Computed values

Calculations on SrPdZrTe3 (#11) with r²SCAN+rVV10 yield a 5p orbital population per Te atom (occupied states) of 4.7 and a Te 5p-band center vs. EF (occupied states) of -3.36 eV. With r2SCAN, we obtain for Pd4PtCu5 (#123) a plasma frequency ωp of 5.60 eV, a r.m.s. Fermi speed of 4.71 ×10⁵ m/s, a product of resistivity and mean free path of 9.77 ×10⁻¹⁶ Ω m², a plasma frequency along the direction where it is lowest of 5.25 eV, a largest principal value of ωp of 5.76 eV and a figure of merit ρλ along the optimal transport axis of 9.17 ×10⁻¹⁶ Ω m².